Calculated properties

Crystal  Symmetry  Method  Result
InGa4N2As3  R3m  TASK  calculated band-gap energy 0.00 eV
Mg2Zn3Se5  R3m  PBEsol  atomic volume 23.8 Å^3/atom